DFT results

1. CuAl2 (I4/mcm), randomly placed W atoms on Al sites, 6.2 per 100 lattice sites, or 9% of the Al sites: PBEsol shortest distance from W to the nearest W 2.41 Å, shortest distance from W to the nearest Cu 2.59 Å, shortest distance from W to the nearest Al 2.53 Å, shortest distance from Cu to the nearest Cu 2.31 Å, shortest distance from Cu to the nearest Al 2.40 Å, shortest distance from Al to the nearest Al 2.57 Å